Simulation summary

Be₄TeO₇ (No. 216) by LDA -> ΔEf -2.51 eV per atom
zinc-blende CdTe, +2% biaxial (110) strain at constant perpendicular cell length by r2SCAN -> energy relative to the unstrained structure 7.810 meV atom⁻¹, average in-plane stress (tensile positive) 1.694 GPa
Ga₅N₃As₂ (No. 160) by r2SCAN -> cell volume per atom 15.5 A^3/atom
MgCdSeS (Cc) by PBEsol -> ΔEf -0.96 eV per atom
Ta₃TiV₂Cu₂ (No. 25) by PBEsol -> net magnetic moment μ 0.10 Bohr magnetons per atom
CoNi₃Pd₂ (No. 10) by PBEsol -> compression modulus 217 GPa
HgZn₂SeTe₂ (No. 44), uniaxial strain ∥ [010]: +1%, transverse dimensions constant by PBEsol -> energy relative to the unstrained structure 0.729 meV atom⁻¹, uniaxial stress σ (positive in tension) 0.826 GPa
NaAg4I5 (I4/mmm) by PBEsol (remark: doubtful: two programs disagree under PBEsol) -> ne − no -0.029